Q: What does PBE0-D3(BJ) give for the gas-phase reaction Mo(NtBu)2(NMe2)2 → Mo(NtBu)2H(NMe2) + MeN=CH2?
A: The magnitude of the imaginary frequency at the transition state is 226 cm-1, the d(C-H) of the breaking bond in the transition state is 1.799 Å, the d(Mo-N) of the breaking bond in the transition state is 2.424 Å and the length of the incipient Mo-H bond at the first-order saddle point is 1.792 Å.

Q: What does PBE0-D3(BJ) give for the gas-phase reaction Hf(NMe2)3(NEt2) → HfH(NMe2)3 + EtN=CHMe?
A: The magnitude of the imaginary frequency at the transition state is 207 cm-1, the d(C-H) of the breaking bond in the transition state is 2.148 Å, the d(Hf-N) of the breaking bond in the transition state is 2.383 Å and the length of the incipient Hf-H bond at the first-order saddle point is 1.945 Å.